{"formula": "Ca4Au5In", "sg": "No. 123", "case": "neutral In vacancy defect (Vac(In)), 40-atom cell", "xc": "HSE06 hybrid DFT", "average DOS within approximately ±0.4 eV of the Fermi level [states/eV per atom]": 0.462}
{"formula": "Hf2TiNi4Si4", "sg": "No. 71", "case": "Co at the Ni position (Co(Ni)), 1 in 12", "xc": "HSE06 hybrid DFT", "average DOS within approximately ±0.4 eV of the Fermi level [states/eV per atom]": 0.250}
{"formula": "L10 AuCu", "sg": "No. 123", "case": "Ag at the Au position (Ag(Au)), 6.25% Ag", "xc": "DFT-LDA", "average DOS within approximately ±0.4 eV of the Fermi level [states/eV per atom]": 0.266}
{"formula": "Yb2Au2Pb", "sg": "P4/mbm", "case": "As substituting for Pb, 1 in 6", "xc": "r²SCAN+SOC", "remark": "doubtful: the average over energy may be far from the value at the Fermi level itself, and can even change the other way", "average DOS within approximately ±0.4 eV of the Fermi level [states/eV per atom]": 3.923}
{"formula": "Pt4Pd3", "sg": "No. 71", "xc": "r2SCAN meta-GGA", "average DOS within approximately ±0.4 eV of the Fermi level [states/eV per atom]": 1.548}
{"formula": "TiMoAlC", "sg": "P63mc", "case": "neutral C-on-Al antisite, 32-atom cell", "xc": "HSE06 hybrid DFT", "average DOS within approximately ±0.4 eV of the Fermi level [states/eV per atom]": 0.339}
{"formula": "Zr10Si7", "sg": "No. 162", "case": "W at the Zr position (W(Zr)) (site 1 of 3), 1 in 30", "xc": "HSE06 hybrid DFT", "average DOS within approximately ±0.4 eV of the Fermi level [states/eV per atom]": 0.398}
{"formula": "Ca2SnSb2", "sg": "No. 12", "xc": "HSE06 hybrid DFT", "average DOS within approximately ±0.4 eV of the Fermi level [states/eV per atom]": 0.276}
{"formula": "Mn8Co3NiAl4", "sg": "No. 215", "xc": "r2SCAN meta-GGA", "average DOS within approximately ±0.4 eV of the Fermi level [states/eV per atom]": 0.749, "spin polarization P close to the Fermi level [%]": -46.84, "max. atomic spin moment m_s [μ_B]": 3.490}
{"formula": "Pd3Cu3In2", "sg": "No. 47", "case": "Sn at the In position (Sn(In)), 1 in 8", "xc": "HSE06 hybrid DFT", "average DOS within approximately ±0.4 eV of the Fermi level [states/eV per atom]": 0.277}
{"formula": "La2Fe2GeSi", "sg": "No. 99", "case": "neutral interstitial Fe (Fe(i)), 24-atom cell", "xc": "HSE06 hybrid DFT", "average DOS within approximately ±0.4 eV of the Fermi level [states/eV per atom]": 0.536}
{"formula": "SrMgPdGe2", "sg": "No. 119", "case": "Ag at the Pd position (Ag(Pd)), 1 in 5", "xc": "HSE12", "average DOS within approximately ±0.4 eV of the Fermi level [states/eV per atom]": 0.220}
{"formula": "HfUN2", "sg": "No. 123", "xc": "DFT (PBEsol)", "average DOS within approximately ±0.4 eV of the Fermi level [states/eV per atom]": 0.886, "Hill shear modulus [GPa]": 136.8, "Hill-averaged Young's modulus [GPa]": 350.6, "mixing enthalpy with respect to Fm-3m UN and Fm-3m HfN [meV atom⁻¹]": -16.61, "Voigt-Reuss-Hill Poisson ratio ν_VRH": 0.281, "longitudinal wave velocity of the polycrystalline aggregate [km/s]": 5.544}
{"formula": "Mg2Zn3Al", "sg": "No. 166", "case": "Cu at the Zn position (Cu(Zn)), 1 in 12", "xc": "optPBE-vdW", "average DOS within approximately ±0.4 eV of the Fermi level [states/eV per atom]": 0.336}
{"formula": "BiGaSnTe", "sg": "R3m", "case": "P substituting for Sn, 1 in 7", "xc": "HSE06+D3(BJ)", "average DOS within approximately ±0.4 eV of the Fermi level [states/eV per atom]": 0.135}
{"formula": "Sr2RhPtN", "sg": "No. 123", "xc": "r²SCAN+SOC", "average DOS within approximately ±0.4 eV of the Fermi level [states/eV per atom]": 0.392}
{"formula": "ordered Si0.5Ge0.125Sn0.375", "sg": "No. 156", "xc": "MVS", "average DOS within approximately ±0.4 eV of the Fermi level [states/eV per atom]": 0.038}
{"formula": "Sc3GeS2", "sg": "P-3m1", "xc": "HSE06 hybrid DFT", "average DOS within approximately ±0.4 eV of the Fermi level [states/eV per atom]": 0.297}
{"formula": "Ti2NiAl", "sg": "No. 139", "xc": "r2SCAN meta-GGA", "average DOS within approximately ±0.4 eV of the Fermi level [states/eV per atom]": 0.996}
{"formula": "NiPdAuZn", "sg": "No. 47", "xc": "HISS", "remark": "doubtful: the cell isn't fully relaxed", "average DOS within approximately ±0.4 eV of the Fermi level [states/eV per atom]": 0.187, "spin polarization P close to the Fermi level [%]": -6.12, "Hill shear modulus [GPa]": 64.23, "Hill-averaged Young's modulus [GPa]": 167.6, "max. atomic spin moment m_s [μ_B]": 0.983, "Voigt-Reuss-Hill Poisson ratio ν_VRH": 0.305}
{"formula": "Nb4N5", "sg": "I4/m", "case": "Hf substituting for Nb, 1 in 16", "xc": "HSE12s", "average DOS within approximately ±0.4 eV of the Fermi level [states/eV per atom]": 0.155}
{"formula": "Mg2Zr4In9Pb", "sg": "No. 1", "case": "far pair", "xc": "HSE06 hybrid DFT", "average DOS within approximately ±0.4 eV of the Fermi level [states/eV per atom]": 0.405}
{"formula": "BaLaSi2", "sg": "No. 11", "case": "Hf at the Ba position (Hf(Ba)), 1 in 8", "xc": "r²SCAN+SOC", "average DOS within approximately ±0.4 eV of the Fermi level [states/eV per atom]": 0.632}
{"formula": "HfNi2B2", "sg": "I4/mmm", "case": "neutral Ni-on-B antisite, 25-atom cell", "xc": "r²SCAN+rVV10", "average DOS within approximately ±0.4 eV of the Fermi level [states/eV per atom]": 0.543}
{"formula": "Au5Sn", "sg": "R32", "xc": "WC", "average DOS within approximately ±0.4 eV of the Fermi level [states/eV per atom]": 0.284}
{"formula": "Mn2Co3Ge", "sg": "No. 164", "xc": "GAM", "average DOS within approximately ±0.4 eV of the Fermi level [states/eV per atom]": 0.747, "spin polarization P close to the Fermi level [%]": 10.90, "max. atomic spin moment m_s [μ_B]": 3.215}
{"formula": "Ta2IrB2", "sg": "No. 127", "xc": "mTASK", "average DOS within approximately ±0.4 eV of the Fermi level [states/eV per atom]": 0.415}
{"formula": "Pd6SnBi2", "sg": "No. 8", "case": "Ge at the Sn position (Ge(Sn)), 1 in 4", "xc": "r2SCAN meta-GGA", "average DOS within approximately ±0.4 eV of the Fermi level [states/eV per atom]": 0.367}
{"formula": "HfTiMo2N2", "sg": "No. 6", "xc": "HISS", "average DOS within approximately ±0.4 eV of the Fermi level [states/eV per atom]": 0.326}
{"formula": "Mo2Ru3Si3Ge2", "sg": "No. 10", "case": "neutral Mo vacancy defect (Vac(Mo)), 30-atom cell", "xc": "HSE06 hybrid DFT", "average DOS within approximately ±0.4 eV of the Fermi level [states/eV per atom]": 0.330}
{"formula": "Fe4Pt4Ni5", "sg": "No. 2", "case": "neutral Ni on the Fe site (Ni(Fe)), 26-atom cell", "xc": "r2SCAN meta-GGA", "average DOS within approximately ±0.4 eV of the Fermi level [states/eV per atom]": 0.635, "spin polarization P close to the Fermi level [%]": -56.55, "net spin magnetic moment per cell [μ_B]": 33.51, "max. atomic spin moment m_s [μ_B]": 3.323}
{"formula": "Mg2RhIn3", "sg": "Pmma", "case": "neutral Mg interstitial, 24-atom cell", "xc": "r2SCAN meta-GGA", "average DOS within approximately ±0.4 eV of the Fermi level [states/eV per atom]": 0.269}